DFT results

| Crystal | Space group | System | Method | Remark | Result |
|---|---|---|---|---|---|
| YIrAl | P-62m | - | N12 | - | density of states within about 0.2 eV of the Fermi level 0.665 states/eV per atom |
| intermetallic Ti5In3 | #65 | - | LDA | - | density of states within about 0.2 eV of the Fermi level 1.220 states/eV per atom |
| Co2Ni2Cu | R3m | - | PBEsol | - | density of states within about 0.2 eV of the Fermi level 1.081 states/eV per atom; spin polarisation near the Fermi level -69.59 %; largest spin moment on one atom 1.619 μB |
| elemental bismuth-IV | #64 | - | PBEsol | - | density of states within about 0.2 eV of the Fermi level 0.553 states/eV per atom |
| lanthanum nickel aluminum silicide La2Ni4Al3Si | #115 | cell parameters taken from La2Pd4Al3Si | HSE06 | doubtful | density of states within about 0.2 eV of the Fermi level 0.522 states/eV per atom |
| intermetallic LaPtAuAl2 | #129 | cell parameters taken from LaPtAuGa2 | LDA | - | density of states within about 0.2 eV of the Fermi level 0.636 states/eV per atom |
| lanthanum platinum palladium boride La2Pt2Pd4B | #139 | (001) plane strained biaxially by -2% | r²SCAN | - | density of states within about 0.2 eV of the Fermi level 0.365 states/eV per atom; energy relative to the unstrained cell 8.576 meV/atom; mean in-plane stress, positive in tension -4.104 GPa |
| hafnium tungsten selenide HfWSe4 | #10 | - | vdW-DF-cx | - | density of states within about 0.2 eV of the Fermi level 0.534 states/eV per atom |
| intermetallic ScIr2Co | #123 | - | vdW-DF2 | - | density of states within about 0.2 eV of the Fermi level 1.272 states/eV per atom; mean Fermi velocity 3.087 10⁵ m/s; spin polarisation near the Fermi level -19.84 %; largest spin moment on one atom 0.534 μB |
| manganese boride Mn2B3 | #63 | ferromagnetic (001) sheets with alternating magnetization | PBEsol | - | density of states within about 0.2 eV of the Fermi level 0.589 states/eV per atom; largest spin moment on one atom 1.408 μB; energy relative to the ferromagnetic start 50.96 meV per Mn atom |
| CsCl-type AgLi | - | cell parameters taken from AgZn | LDA+SOC | - | density of states within about 0.2 eV of the Fermi level 0.291 states/eV per atom; mean Fermi velocity 10.09 10⁵ m/s |
| hafnium zirconium titanium silicide Hf2ZrTiSi4 | #6 | -4.5% strain along the [100] axis, no transverse cell relaxation | BLYP | - | density of states within about 0.2 eV of the Fermi level 0.243 states/eV per atom |
| SnGeCSi5 | #16 | [001] axis strained uniaxially by -3% | TASK | - | density of states within about 0.2 eV of the Fermi level 0.063 states/eV per atom |
| intermetallic Ta3Fe2Cu | #123 | - | MS-PBEl | - | density of states within about 0.2 eV of the Fermi level 0.709 states/eV per atom; spin polarisation near the Fermi level 45.53 %; largest spin moment on one atom 1.353 μB |
| intermetallic Rh6PtCu | #12 | cell parameters taken from Rh6NiCu | HSE06 | - | density of states within about 0.2 eV of the Fermi level 0.787 states/eV per atom |
| Sr2CoGe | R3m | - | HSE06 | - | density of states within about 0.2 eV of the Fermi level 0.794 states/eV per atom |
| vanadium ruthenium germanide V5RuGe2 | #115 | - | WC | - | density of states within about 0.2 eV of the Fermi level 0.557 states/eV per atom |
| WNi4 | I4/m | +1.2% uniaxial strain along [110] | LDA | - | density of states within about 0.2 eV of the Fermi level 0.909 states/eV per atom |
| intermetallic PtNi2CuAl4 | #99 | - | PBEsol+SOC | - | density of states within about 0.2 eV of the Fermi level 0.329 states/eV per atom |
| Pt3TeS3Se2 | #156 | (0001) plane strained biaxially by -1% | r2SCAN+rVV10 | - | density of states within about 0.2 eV of the Fermi level 0.124 states/eV per atom |
| yttrium scandium arsenide YSc2As3 | #139 | - | LDA | - | density of states within about 0.2 eV of the Fermi level 0.132 states/eV per atom |
| barium lanthanum titanium oxide BaLaTi2O6 | #123 | at 20 GPa | WC | - | density of states within about 0.2 eV of the Fermi level 0.234 states/eV per atom |
| SrPdCuZn | R3m | on the lattice of SrNiCuZn | PBEsol | - | density of states within about 0.2 eV of the Fermi level 0.393 states/eV per atom; mean Fermi velocity 6.392 10⁵ m/s |
| GeSi6C | #160 | - | HSE06 | - | density of states within about 0.2 eV of the Fermi level 0.020 states/eV per atom |